Calculated properties

Formula; Space group; Case; Theory; Density of states within about 0.2 eV of the Fermi level [states/eV per atom]
MoNi2; -; thin (001)-oriented layer, about 11 Å thick, with Pt for the outermost Ni; PBEsol; 0.863
Rh3GeBi2(100) surface; Cmc2_1; 17.4 Å film; r2SCAN; 0.583